Ga4InN5 (space group R-3m) (+1% biaxial strain in the (0001) plane, other dimensions held) was studied in DFT-PBEsol, where its hole eff. mass (directional harmonic avg.) equals 0.641 m_0, its E_strained − E_unstrained equals 3.398 meV atom⁻¹ and its average in-plane normal stress (+ tensile, − compressive) equals 5.299 GPa.

Within DFT-PBEsol, rhombohedral SrAl2ZrO6 (space group #155) (at 8 gigapascals) (remark: doubtful) is found to have a hole eff. mass (directional harmonic avg.) of 1.067 m_0.

InGaSe2 (space group P3m1) (+1.5% biaxial strain in the (0001) plane, other dimensions held) was studied in optB88-vdW, where its hole eff. mass (directional harmonic avg.) equals 0.152 m_0.

Within DFT-PBEsol, Si2GeO6 (space group C2) (+0.8% biaxial strain in the (001) plane) (remark: doubtful) is found to have a hole eff. mass (directional harmonic avg.) of 3.208 m_0.

Within DFT-PBEsol, monoclinic Sn3GeSi2N8 (space group #6) (-1.5% (001) biaxial strain) (remark: doubtful) is found to have a hole eff. mass (directional harmonic avg.) of 3.613 m_0.

monoclinic Na2H3CO4F (space group #11) ((010)-plane biaxial strain: +2%, cell clamped out of plane) was studied in PBE+D3(BJ) (remark: doubtful), where its hole eff. mass (directional harmonic avg.) equals 6.366 m_0.

Within MS2, cubic ordered Sn0.25Si0.75C (space group #215) is found to have a hole eff. mass (directional harmonic avg.) of 0.604 m_0.

monoclinic InGa2Al3P6 (space group #6) was studied in DFT-PBE, where its hole eff. mass (directional harmonic avg.) equals 0.317 m_0.

Within DFT-PBE, tetragonal Pb2ZrTiO6 (space group #123) (at 12 gigapascals) is found to have a hole eff. mass (directional harmonic avg.) of 0.429 m_0.

tetragonal SrCaTiSnO6 (space group #82) (-1% (100) biaxial strain) was studied in DFT-PBE (remark: doubtful), where its hole eff. mass (directional harmonic avg.) equals 2.039 m_0.

Within DFT-PBE, tetragonal SrCa2F6 (space group #139) (remark: doubtful) is found to have a hole eff. mass (directional harmonic avg.) of 2.190 m_0.

Within DFT-PBEsol, triclinic ScInSiGeO7 (space group #1) is found to have a hole eff. mass (directional harmonic avg.) of 2.005 m_0.